Simulation summary

| Compound | Case | Functional | Remark | Result |
|---|---|---|---|---|
| amorphous form of InGaZnO4 | O atom (neighbours Ga at 1.90 Å (which has 4 O), In at 2.11 Å (5 O), In at 2.13 Å (5 O); 2.66 Å from the defect) at an O vacancy holding one H (charge -1; as H on metal; the missing O was bonded to 1 In, 1 Ga and 1 Zn; nearest metals In at 1.8 Å, Zn at 1.9 Å, Ga at 2.1 Å, In at 2.7 Å and In at 3.5 Å) | r²SCAN | such values missed their lab check; a learned potential made the glass; it may ionize in a larger cell; metals trap two of the electrons, and in HSE06 such forms are almost never as stable as charge +1 | ¹⁷O quadrupole coupling constant (C_Q) 3.69 MHz; asymmetry η_Q of the quadrupole coupling tensor 0.58 |
| amorphous In-Ga-Zn-O (In:Ga:Zn = 4:2:3) | O atom (bonded to 3 In and 1 Ga; 3.95 Å from the defect) at interstitial H (charge -1; as a hydroxyl; nearest metals Zn at 2.6 Å, In at 2.6 Å, In at 2.7 Å, Ga at 2.8 Å and Ga at 3.1 Å) | HSE06 on r2SCAN geometries | such values missed their lab check; a learned potential made the glass; it may ionize in a larger cell; metals trap two of the electrons, and in HSE06 such forms are almost never as stable as charge +1 | ¹⁷O quadrupole coupling constant (C_Q) 3.31 MHz |
| amorphous In-Ga-Zn-O (In:Ga:Zn = 1:3:2) | O atom (bonded to 3 Ga at 1.85 to 1.93 Å), quenched sample no. 2, free of defects | r2SCAN with semicore states | such values missed their lab check; a learned potential made the glass | ¹⁷O quadrupole coupling constant (C_Q) 6.21 MHz |
| In-Ga-O in the amorphous phase (In:Ga at. ratio 1:1) | O atom (bonded to 2 In and 1 Ga; 3.28 Å from the defect) at interstitial H (charge -1; as H on metal; nearest metals Ga at 1.8 Å, In at 2.0 Å, In at 2.7 Å, In at 3.1 Å and In at 3.4 Å) | r²SCAN | such values missed their lab check; a learned potential made the glass; usually not the lowest form at this charge; includes a lasting rearrangement of the glass | ¹⁷O quadrupole coupling constant (C_Q) 5.75 MHz; asymmetry η_Q of the quadrupole coupling tensor 0.59 |
| amorphous form of Ga2O3 | O atom (bonded to 3 Ga; 3.32 Å from the defect) at an O vacancy holding one H (charge +1; as H on metal; the missing O was bonded to 4 Ga; nearest metals Ga at 1.8 Å, Ga at 2.1 Å, Ga at 2.2 Å, Ga at 2.3 Å and Ga at 3.4 Å) | r²SCAN | such values missed their lab check; a learned potential made the glass | ¹⁷O quadrupole coupling constant (C_Q) 5.50 MHz; asymmetry η_Q of the quadrupole coupling tensor 0.34 |
| amorphous In-Ga-Zn-O (In:Ga:Zn = 4:1:1) | O atom (bonded to 2 In, 1 Ga and 1 Zn; 3.68 Å from the defect) at an O vacancy holding one H (charge +1; as H on metal; the missing O was bonded to 4 In; nearest metals In at 2.0 Å, In at 2.3 Å, In at 2.6 Å, In at 2.6 Å and In at 3.5 Å) | HSE06 on r2SCAN geometries | such values missed their lab check; a learned potential made the glass | ¹⁷O quadrupole coupling constant (C_Q) -1.72 MHz |
| In-Zn-O in the amorphous phase (In:Zn at. ratio 1:1) | O atom (bonded to 1 In and 3 Zn; 2.89 Å from the defect) at interstitial H (charge -1; as H on metal; nearest metals Zn at 1.7 Å, In at 1.8 Å, In at 3.1 Å, Zn at 3.1 Å and In at 3.3 Å) | r²SCAN | such values missed their lab check; a learned potential made the glass; usually not the lowest form at this charge; includes a lasting rearrangement of the glass | ¹⁷O quadrupole coupling constant (C_Q) 2.91 MHz; asymmetry η_Q of the quadrupole coupling tensor 0.22 |
| amorphous In-Ga-Zn-O (In:Ga:Zn = 2:3:1) | O atom (bonded to 2 In and 2 Ga at 1.92 to 2.36 Å), quenched sample no. 1, free of defects | r²SCAN | such values missed their lab check; a learned potential made the glass | ¹⁷O quadrupole coupling constant (C_Q) 2.44 MHz; asymmetry η_Q of the quadrupole coupling tensor 0.74 |
| amorphous In-Ga-Zn oxide (In:Ga:Zn = 1:2:1) | O atom (bonded to 1 In, 1 Ga and 1 Zn; 3.40 Å from the defect) at an O vacancy (charge +2; the missing O was bonded to 2 In and 1 Ga; nearest metals In at 2.4 Å, Ga at 2.6 Å, Ga at 2.8 Å, In at 3.0 Å and Ga at 3.2 Å) | HSE06 on r2SCAN geometries | such values missed their lab check; a learned potential made the glass | ¹⁷O quadrupole coupling constant (C_Q) 5.81 MHz |
| amorphous In-Ga-Zn-O (In:Ga:Zn = 3:1:1) | O atom (bonded to 2 In and 1 Zn; 2.84 Å from the defect) at an O vacancy (charge +2; the missing O was bonded to 2 In and 2 Zn; nearest metals In at 2.0 Å, Zn at 2.3 Å, Zn at 2.3 Å, In at 3.0 Å and Zn at 3.4 Å) | r²SCAN | such values missed their lab check; a learned potential made the glass; includes a lasting rearrangement of the glass | ¹⁷O quadrupole coupling constant (C_Q) 4.13 MHz; asymmetry η_Q of the quadrupole coupling tensor 0.37 |